[DFT (PBEsol)] hydroxylated α-cristobalite SiO2(101) (single silanols, 4.9 OH/nm²), band of the Si-O stretch of O bonded to Hf and Si (mixed with the Hf-O stretch of O bonded to Hf and Si; one mode per cell) at the reacting site after the step O-Hf(NEtMe)(OH)2* + H2O → O-Hf(OH)3* + HNEtMe (earlier: Hf(NEtMe)4 binds at O-H and loses NEtMe as HNEtMe, then H2O replaces the grafted group's NEtMe with OH, releasing HNEtMe (twice)), 1.6 nm² per periodic cell (remark: not checked against measurements; the product may have lower forms): infrared intensity (per cell, field normal to the surface) = 310 km/mol